r2SCAN run on rhombohedral Tb2AuAl6Si4 (R-3m, No. 166) finished: permittivity at 633 nm (ε1) = 7.0, permittivity at 633 nm (ε2) = 21
r2SCAN run on Sr3Ag2Ga9 (Immm) finished: permittivity at 633 nm (ε1) = -4.2, permittivity at 633 nm (ε2) = 29
r2SCAN run on hexagonal La2Pd6As3 (P-62m, No. 189) finished: permittivity at 633 nm (ε1) = 1.2, permittivity at 633 nm (ε2) = 20
r2SCAN run on trigonal LiY3Rh2 (P-3m1, No. 164) finished: permittivity at 633 nm (ε1) = -3.6, permittivity at 633 nm (ε2) = 14
r2SCAN run on orthorhombic SrGe (Pnma, No. 62) finished: permittivity at 633 nm (ε1) = 17, permittivity at 633 nm (ε2) = 12
r2SCAN run on orthorhombic Sc6Ru5Sn (Immm, No. 71) finished: permittivity at 633 nm (ε1) = 0.11, permittivity at 633 nm (ε2) = 15
r2SCAN run on monoclinic Sr3Zn2Sn4 (C2/m, No. 12) finished: permittivity at 633 nm (ε1) = 8.4, permittivity at 633 nm (ε2) = 21
r2SCAN run on orthorhombic Mo2Rh6Pt (Fmmm, No. 69) finished: permittivity at 633 nm (ε1) = -18, permittivity at 633 nm (ε2) = 47
r2SCAN run on hexagonal LaRh6Ge3Si (P-6m2, No. 187) finished: permittivity at 633 nm (ε1) = 1.4, permittivity at 633 nm (ε2) = 24
r2SCAN run on cubic Pt7Cu (Fm-3m, No. 225) finished: permittivity at 633 nm (ε1) = -22, permittivity at 633 nm (ε2) = 21
r2SCAN run on La2Pd3CuP4 (P-4m2) finished: permittivity at 633 nm (ε1) = 5.6, permittivity at 633 nm (ε2) = 11
r2SCAN run on hexagonal ErNi2Al3 (P6/mmm, No. 191) finished: permittivity at 633 nm (ε1) = -0.33, permittivity at 633 nm (ε2) = 12
r2SCAN+rVV10 run on monoclinic La6P2NS3 (C2/m, No. 12) finished: permittivity at 633 nm (ε1) = 3.1, permittivity at 633 nm (ε2) = 0.73
r2SCAN run on tetragonal CoNiRhPt (I-4m2, No. 119) finished: permittivity at 633 nm (ε1) = -17, permittivity at 633 nm (ε2) = 32
r2SCAN run on tetragonal MgFePd2 (P4/mmm, No. 123) finished: permittivity at 633 nm (ε1) = -11, permittivity at 633 nm (ε2) = 22
r2SCAN run on monoclinic Tm2Al3Si2 (C2/m, No. 12) finished: permittivity at 633 nm (ε1) = 4.7, permittivity at 633 nm (ε2) = 29